First-principles data

DFT (r2SCAN) run on orthorhombic Ba₂BN₂H (space group Pnma) finished: mean atoms-in-molecules (AIM) basin volume for Ba = 26.8 Å³, mean atoms-in-molecules (AIM) basin volume for B = 3.9 Å³, mean atoms-in-molecules (AIM) basin volume for N = 22.8 Å³, mean atoms-in-molecules (AIM) basin volume for H = 14.6 Å³
DFT (r2SCAN) run on orthorhombic Ni₂Cu₅Ga (space group Pbam) finished: mean atoms-in-molecules (AIM) basin volume for Ni = 11.6 Å³, mean atoms-in-molecules (AIM) basin volume for Cu = 11.3 Å³, mean atoms-in-molecules (AIM) basin volume for Ga = 11.8 Å³